Simulation summary

Crystal  Symmetry  System  Functional  Remark  Result
hydroxylated MgO(111), with 13.1 bridging OH per nm²  -  reaction O-H* + SiH3(NiPr2) → O-SiH3* + HNiPr2 (first ligand exchange), 0.91 nm² cell  transition-state theory on rev-vdW-DF2//r²SCAN+rVV10  r2SCAN+rVV10 missed its lab check on barriers; a higher saddle may lie on the way; a lower path may exist  log10 of the rate constant of crossing the barrier in s⁻¹ (from the adsorbed state, 100 °C) 1.8; log10 of the rate constant of crossing the barrier in s⁻¹ (from the adsorbed state, 200 °C) 3.8; log10 of the rate constant of crossing the barrier in s⁻¹ (from the adsorbed state, 300 °C) 5.1; log10 of the rate constant of crossing the barrier in s⁻¹ (from the adsorbed state, 400 °C) 6.0
stepped Si(001)-(2×1) with nonrebonded SB steps, H-terminated except at the reaction site  -  reaction BH2* + H* → BH* + H2(g) (elimination from an adsorbed fragment; the group's H leaves with the other site's H) at two neighbouring atoms of a step's edge (Si-BH2 and Si-H), 4.73 nm² cell  HSE06-D3(BJ)//r²SCAN+rVV10  not checked against measurements; other bonds change too; the path's product lies well above the lowest  reaction energy (to the separated products) 2.47 eV; reaction energy (to the adsorbed products, before desorption) 2.39 eV; desorption energy of the gaseous product 0.08 eV
palladium silicide (Pd₂Si)  #189  suspended 0.96 nm diameter [21̄1̄0]-oriented nanowire, 33 atoms per repeat, as Pd22Si11, 300 K, current along the wire  RPBE on rescaled r²SCAN geometries  not checked against measurements; partly reconstructed from the ideal cut; very sensitive to the Fermi level  ballistic conductance (Fermi level shifted by -0.2 eV) 1.16 G₀; ballistic conductance (Fermi level shifted by -0.1 eV) 2.84 G₀; ballistic conductance (Fermi level shifted by +0.1 eV) 1.54 G₀; ballistic conductance (Fermi level shifted by +0.2 eV) 1.96 G₀
bare Cu(111)  -  surface Cu atom (bonded to H and 9 Cu; level with the adsorbate-free surface's top heavy atom; one of 2 alike) beside the adsorbed product of the step AlHMe2 → AlMe2* + H*, coverage 1.14 per nm²  PBEsol ΔSCF on r²SCAN+rVV10 geometries  its lab check passed, but had no case like this; the product may have lower forms  core-level Cu 2p3/2 binding energy (from the Fermi level, calibrated to one measured line) 932.70 eV; core-level Cu 2p3/2 binding-energy shift (relative to the substrate's own line) -0.11 eV
antipolar orthorhombic (Pbca) HfO2 with Al on 9.38% of the cation sites and V on 9.38% of the cation sites  -  stress-free, one quasi-random Hf26Al3V3O64 cell  LDA  not checked against measurements  shortest edge of the pseudocubic cell 4.896 Å; middle edge of the pseudocubic cell 4.977 Å; longest edge of the pseudocubic cell 5.126 Å
m-zirconia  -  calcium substitutional on zirconium neighboring a tantalum substitutional on zirconium, charge -1, atom: Ca with 7 O at 2.22 to 2.40 Å, part of the defect  r2SCAN  -  Bader charge of Ca (ground state) 1.57 e
α-Al2O3  R-3c  W on Al's site, net spin 2 μB at charge +1 and 3 μB at charge 0  HISS  a lower state was found; such values missed their lab check  relaxation energy (charge +1, from the geometry of charge 0) 1.16 eV; Huang Rhys factor (charge +1, from the geometry of charge 0) 13; effective phonon energy (charge +1, along the +1/0 configuration coordinate) 81 meV; relaxation energy (charge 0, from the geometry of charge +1) 1.22 eV; Huang Rhys factor (charge 0, from the geometry of charge +1) 14; effective phonon energy (charge 0, along the +1/0 configuration coordinate) 81 meV
aqueous cleavage of the Si-N bond of SiCl(OH)2-NHSiH3 (a cluster model of nitride with leftover Cl) by HF2⁻ with NH4⁺  -  3 further explicit waters, etchant at 1 mol/L, its parts already together, associative path  r²SCAN-D4/SMD//B3LYP-D4  this method missed its lab check; the change with temperature is unreliable; ωB97M-V's Si-N barriers are far below those from measured etch rates  log10 of the Eyring rate per bond in s⁻¹ (80 °C, 1 mol/L of preassociated etchant) 5.9
(0001)-oriented beta-Si₃N₄ with surface concentrations of 6.0 NH₂/nm2 and 6.0 NH/nm2  -  reaction N-Zr(NMe2)3* + N2H4 → N-Zr(NMe2)2(NHNH2)* + HNMe2 (co-reactant's ligand exchange; following N-H* + Zr(NMe2)4 → N-Zr(NMe2)3* + HNMe2; the grafted Zr is bonded to one NH and one NH2 of the surface), 1.50 nm² cell  HSE06-D3(BJ)//r²SCAN+rVV10 with a ωB97M-V cluster correction  not checked against measurements  reaction energy (from the separated reactants to the separated products) -0.15 eV; reaction energy (from the separated reactants to the adsorbed products, before desorption) -0.19 eV; desorption energy of the gaseous product 0.04 eV
zinc-blende Si₀.₅Ge₀.₅  -  iron substitutional on silicon, an ordered alloy, charge 0, spin 2, about C3v symmetry, nucleus: Ge with 3 Si at 2.38 to 2.41 Å and 1 Fe at 2.43 Å, 2.43 Å from the atom with the most spin, mean of 3 alike  DD-PBE0 on HSE06 geometries  -  net spin on the atom (in its Voronoi cell) 0.091 electrons
polar Pca2₁ HfO₂ with cation-site fractions of 6.25% Ca and 6.25% W  -  stress-free, one quasi-random Hf28Ca2W2O64 cell, uniform polarization reversal with the polar and spacer layers swapping roles  r²SCAN+rVV10  another path to the same state is lower  volume per cation site (at the transition state) 35.29 Å³; calculated band gap (at the transition state) 3.30 eV
reaction SiHCl₃* → SiHCl₂* + Cl* on Ni/Si-terminated NiSi(111) precovered with 1.9 (Cp) per nm²  -  1.54 nm² cell  harmonic transition-state theory on RPBE//rev-vdW-DF2  the surface itself rearranges; the layer rearranges into a higher form than its reference, and a lower one may exist; a lower path, on which other bonds change too, may exist; the saddle is mainly another motion than the bond's breaking  log10 of the backward rate constant in s⁻¹ (300 °C, per site at unit coverages) -12.3; log10 of the reaction probability per collision from the gas (300 °C, if the layer doesn't block it) -19.0
TiRu  #221  indium substitutional on ruthenium  r2SCAN  not checked against measurements  solution energy (against bulk In and bulk Ru) 2.30 eV
a-Al₂O₃/a-InGaZn₄O₇ stack  -  Zn on Al's site (charge -1; 5.2 Å into the amorphous Al2O3 from the interface; nearest its centre are Zn at 0.0 Å, O at 1.9 Å and O at 1.9 Å) in a stack  PBEsol on HSE06 geometries  atoms' shifts narrowly missed their lab check; one small model of the interface  initial-state O 1s binding-energy shift caused by the defect (one atom 1.9 Å from the defect's centre, the lower in value of 2 sorts there) -0.93 eV; initial-state O 1s binding-energy shift caused by the defect (one atom 1.9 Å from the defect's centre, the higher in value of 2 sorts there) -0.86 eV; initial-state O 1s binding-energy shift caused by the defect (mean over 2 atoms 2.0 Å from the defect's centre) -0.61 eV; initial-state Al 2p binding-energy shift caused by the defect (one atom 2.7 Å from the defect's centre) -0.75 eV; initial-state O 1s binding-energy shift caused by the defect (one atom 2.9 Å from the defect's centre) -0.27 eV; initial-state Al 2p binding-energy shift caused by the defect (mean over 2 atoms 3.0 Å from the defect's centre) -0.56 eV
Si₂H₆ decomposition (Si₂H₆* → 2 SiH₃*) on Si-terminated NbSi₂(101̄2) predosed with 3.9 N(CH₃)₂ per nm²  -  1.53 nm² cell  harmonic transition-state theory on RPBE//rev-vdW-DF2  the layer rearranges into a higher form than its reference, and a lower one may exist; an adsorbed state may be short-lived; an earlier saddle may be higher; the reactant is unbound in this method, so this means little  log10 of the forward rate constant in s⁻¹ (200 °C) 6.9; log10 of the forward rate constant in s⁻¹ (300 °C) 7.7; log10 of the forward rate constant in s⁻¹ (400 °C) 8.3
self-trapped holes (a peroxide at charge +2) in amorphous InGaZnO4 (cooled at 3 K/ps)  -  on atoms within a few Å of an O site at the top of the valence band, originally bonded to Ga at 1.86 Å, Zn at 2.01 Å, Ga at 2.08 Å, Zn at 2.16 Å  HSE06  a learned potential made the glass; not checked against measurements, and a related check on crystals missed; a single hole may be bound too weakly; one site in one model; includes a lasting rearrangement of the glass  effective correlation energy U -0.70 eV
β-ZrF4(-111)  -  reaction Zr* + 4 F* + 4 Zn(C2H5)2(g) → Zr vacancy + Zr(C2H5)4(g) + 4 ZnF(C2H5)(g) at a top Zr atom (originally bonded to 6 F), 1.80 nm² cell  RPBE//r²SCAN+rVV10  r2SCAN+rVV10 missed its lab check on which materials etch  overall reaction energy per atom removed 5.75 eV
non-crystalline Rh₆₅Ta₃₅  -  melt-quenched  PBEsol  a learned potential made the glass  density 14.2 g/cm³
C solute at the Σ5(001) twist GB in bcc W  -  interstitial, 1.0 solute atoms per nm²  PBEsol + Landauer transport  the same calculation in r2SCAN missed its lab check on pure metals' clean boundaries; may not be converged  specific resistance added to the clean boundary's -0.29 fΩ m²; specific resistance 1.60 fΩ m²; mean electron reflection probability 60.7 %; Landauer conductance per area 0.3789 ×10¹⁵ S/m²
an extra Co atom in amorphous TiSi2O6  -  charge +2, Fermi level at mid-gap, mean over cells' lowest sites  r2SCAN  not checked against measurements; a learned potential made the glass; the glass settled further in some cells  solution energy (against bulk Co) 0.07 eV; solution energy (against a free Co atom) -4.55 eV
4H-silicon carbide  -  aluminum substitutional on silicon neighboring a magnesium substitutional on silicon, 4H polytype, charge 0, spin 3/2, on the hexagonal site of Si and the quasi-cubic site of Si, about Cs symmetry, nucleus: Si with 4 C at 1.86 to 1.89 Å, 3.69 Å from the atom with the most spin, mean of 2 alike  r²SCAN on HSE06 geometries  -  net spin on the atom (in its Voronoi cell) 0.002 electrons
non-crystalline In₂O₃  -  O atom (bonded to 4 In at 2.11 to 2.21 Å), defect-free, quenched sample 5  r2SCAN  such values missed their lab check; a learned potential made the glass  quadrupole coupling C_Q of ¹⁷O -1.58 MHz; field-gradient asymmetry η 0.73
porous OSG low-k dielectric (SiCOH) with Si:CH3 = 3:2 (represented by Si₂₇C₁₈O₄₅H₅₄)  -  one NO molecule, at one cell's lowest site, centred 2.43 Å from the nearest atom of the undisturbed glass, closest contact O to H 2.72 Å  r²SCAN on r²SCAN+rVV10 geometries  not checked against measurements; the glass is a bond-switching model; the search can miss sites where the gas takes an electron or reacts  solution energy (from the free gas, negative if bound) -0.08 eV
bilayer of GaSe-type Ga2SSe (S-Ga-Ga-Se from the bottom) on PtSe2 in AbC CaaC stacking  -  sites lettered from the bottom, anions in capitals, strained to a common lattice  r²SCAN+rVV10  not checked against measurements  energy relative to AbC AbbA stacking 73.52 meV per unit cell; interlayer spacing between the facing atomic planes 3.844 Å; electrostatic potential step (vacuum above minus below) 281.6 mV
gas-phase dissociative ionization e⁻ + Ti(C5Me5)H3 → Ti(C5Me5)H2⁺ + H + 2 e⁻  -  -  PBE0-D3(BJ)//ωB97X-D3(BJ)  not checked against measurements  thermochemical threshold energy at 0 K 8.73 eV
NbO(OH)₂-NHNbO(OH)₂ + H₃O⁺ acid hydrolysis reaction (aq, Nb–N cleavage, cluster model of oxidized Nb nitride surface)  -  3 further explicit waters, etchant at 1 mol/L, hydrolysis  PBE0-D3(BJ)/SMD//B3LYP-D4  this method missed its lab check; the metal has fewer neighbors than in many solids, so may react far more easily than its film; the metal may hold too few waters; ωB97M-V's barriers on metals are below measured ones; forms with a further bridge, which can be much lower, were left out  Gibbs energy barrier at 25 °C (largest rise from the reactants or any minimum reached first) 21.8 kJ/mol; log10 of the Eyring rate per bond in s⁻¹ (25 °C, 1 mol/L of etchant) 9.0
single V adatom on the Ti(0001) surface  -  -  transition-state theory on RPBE with PBEsol's prefactor  the same calculation in r2SCAN+rVV10 missed its lab check on barriers; only a scale, as the barrier is under 3 kT  rate per path of hopping in the easiest direction (25 °C) 5.6e+11 s⁻¹; rate per path of hopping in the easiest direction (100 °C) 7.3e+11 s⁻¹; rate per path of hopping in the easiest direction (250 °C) 9.9e+11 s⁻¹; rate per path of hopping in the easiest direction (400 °C) 1.2e+12 s⁻¹
rutile SnO2  P42/mnm  Nb on Sn's site next to Zn on Sn's site, charge +1, spin 1, about C1 symmetry, nucleus: Sn with 6 O at 2.03 to 2.08 Å, 4.7 Å from the atom with the most spin  DD-PBE0 on HSE06 geometries  the isotropic part lacks core polarization  isotropic ¹¹⁹Sn hyperfine coupling a 11.2 MHz; axial ¹¹⁹Sn hyperfine coupling b (A∥ = a + 2b) 0.19 MHz
wurtzite aluminum nitride  #186  zinc substitutional on aluminum, charge 0, spin 1/2, about C3v symmetry, nucleus: Al with 4 N at 1.87 to 1.90 Å, 1.9 Å from the atom with the most spin, mean of 3 alike  HSE06  the isotropic part lacks core polarization  isotropic ²⁷Al hyperfine coupling a -23.8 MHz; axial ²⁷Al hyperfine coupling b (A∥ = a + 2b) 1.01 MHz
amorphous In-Ga-Zn-O (In:Ga:Zn = 3:2:1)  -  O atom (bonded to 2 In and 1 Ga; 3.00 Å from the defect) at an O vacancy (charge +2; the missing O was bonded to 1 In, 1 Ga and 1 Zn; nearest metals Ga at 2.1 Å, Zn at 2.1 Å, In at 2.2 Å, Ga at 3.1 Å and Ga at 3.3 Å)  r2SCAN  such values missed their lab check; a learned potential made the glass  quadrupole coupling C_Q of ¹⁷O 4.96 MHz; field-gradient asymmetry η 0.57
alpha-AlF₃ (011̄2), 6-fold coordinated site  -  reaction Al* + THF(g) → Al(THF)* at a top Al atom (originally bonded to 6 F), 1.92 nm² cell  HSE06-D3(BJ)//r²SCAN+rVV10  not checked against measurements; a state may be metastable  reaction energy of the ligand's uptake -1.65 eV
breaking of the Si–C bond in Si(OH)₃-CH₂SiH₃ (model cluster for SiC or SiCO) by aqueous HF  -  3 further explicit waters, etchant at 1 mol/L, an alternative to the lowest path found, associative path  r²SCAN-D4/SMD//B3LYP-D4  this method missed its lab check  Gibbs energy barrier at 25 °C (largest rise from the reactants or any minimum reached first) 145.4 kJ/mol